Simulation summary

PBEsol run on Ta₂CuAl₅ (space group P4/mmm, tetragonal), neutral point defect V_Ta (next to 12 Al), 32-atom supercell finished: N(E) within ~0.4 eV of EF = 0.451 states/eV per atom
LDA run on Mo3Ni (space group Pm-3n) finished: volume per atom = 14 A^3/atom
PBEsol run on ZnHgCd₂Te₄ (space group Amm2, orthorhombic), substitutional boron impurity at the zinc site, 1 in 4 (remark: doubtful) finished: substitution energy = 3.0 eV
r2SCAN run on CsAu2As (space group Cmcm) finished: calculated energy gap = 1.1 eV
r²SCAN+rVV10 run on Sc₄Pt₂PdAg (space group R3̄m, rhombohedral), neutral point defect Pt_Sc (14-fold site), 32-atom supercell finished: N(E) within ~0.4 eV of EF = 0.598 states/eV per atom
r²SCAN+rVV10 run on Sc3Pd4Ag (space group R-3m), Ni substituting for Pd (next to 3 Ag, 6 Pd and 5 Sc), 1 in 16 finished: N(E) within ~0.4 eV of EF = 0.562 states/eV per atom
PBEsol run on VW₂Ge₃Si₃ (space group I4mm, tetragonal), (110) facet, 6.8-Å-thick slab finished: surface energy = 2.2 J/m²
HSE03 run on ZrCu₇Al₅ (space group Cm, monoclinic), point defect Cd_Al (next to 5 Al, 8 Cu and 1 Zr), 1 of 10 replaced finished: N(E) within ~0.4 eV of EF = 0.262 states/eV per atom
PBEsol run on TiTa₅Pt₂ (space group P4̄m2, tetragonal) finished: volume per atom = 17 A^3/atom
PBEsol run on Hf₂S (space group P6₃/mmc, hexagonal), point defect I_S, 1 of 8 replaced finished: N(E) within ~0.4 eV of EF = 0.522 states/eV per atom
r2SCAN run on W₆As₁₁Br (space group Cm, monoclinic) finished: a = 9.317 Å, cell parameter along the b axis = 10.23 Å, c-axis lattice parameter = 7.714 Å
PBEsol+DMFT run on CoFe (space group Pm3̄m, cubic) finished: calculated energy gap = 0.0 eV; vs lab value: CoFe (phase not stated): band gap = 0 eV (metallic, no gap)